Simulation summary

SiH3CH3 adsorbed on Ni-terminated δ-Ni2Si(100) (axes b < a < c) precovered with 7.6 CH3 per nm², 1.05 nm² cell | rev-vdW-DF2 (remark: a rough estimate, and no saddle) | energy barrier for the molecule to penetrate the adlayer, relative to the gas phase 0.80 eV
the aqueous reaction CH3C(O)OOH + Si(OH)2(CH3)(OSiH3) → CH3COOH + Si(OH)2(OCH3)(OSiH3), undissociated molecules at 1 mol/L in pure water, no explicit solvent | ωB97M-V/SMD//B3LYP-D4 (remark: checked against only a few measurements) | Gibbs free energy change for the reaction at 25 °C -330.2 kJ/mol | reaction energy (electronic, no ZPE or thermal corrections) -338.1 kJ/mol
m-HfO2, Mg on the Hf site paired with the Cu interstitial (Mg_Hf–Cu_i), charge +2, spin 1/2, about C1 symmetry, nucleus: Hf with 7 O at 2.06 to 2.18 Å, 2.17 Å from the atom with the most spin | hybrid DFT (HSE06) | net spin within the atom's Voronoi cell -0.011 electrons | p contribution to the site's PAW-sphere spin magnetisation -0.001 electrons | integrated d spin density inside the atomic PAW sphere -0.011 electrons
first intermediate along the pathway for aqueous Si–N cleavage by HF in SiCN modeled as the SiF3-N(CH3)2 cluster, 3 further explicit waters, etchant at 1 mol/L, associative path; at this point: adduct | ωB97M-V/SMD//B3LYP-D4 | Wiberg bond index of the Si–N bond to the leaving group 0.71 | net atomic charge of the silicon centre from intrinsic atomic orbitals 1.99 e | intrinsic atomic orbital (IAO) charge of the departing nitrogen -0.70 e